Calculated properties

r2SCAN+rVV10 predicts that a Ca4PrTb3Al4Te16(101) slab in P-1 has a surface formation energy of 0.50 J m-2.
r²SCAN predicts that a ScHfRe3Al(10-17) slab in R3m has a surface formation energy of 2.55 J m-2.
r²SCAN predicts that the (012) surface of Ir2Ga2Sn in Pcca has a surface formation energy of 1.30 J m-2.
r2SCAN+rVV10 predicts that a (012)-oriented surface of (C3AsN3F8)3(C3AsN3IF7) in P1 has a surface formation energy of 0.11 J m-2.